According to r²SCAN, monoclinic Bi₂TlO₄F (C2/m) (on the lattice of Bi2InO4F) (remark: without LO-TO splitting) has a highest-frequency Γ mode without LO–TO splitting of 505 cm^-1.